{"compound": "In4Sb3Bi", "space_group": "P-4m2, No. 115", "method": "SevenNet-0+D3(BJ) (machine-learned potential)", "compression modulus [GPa]": 41}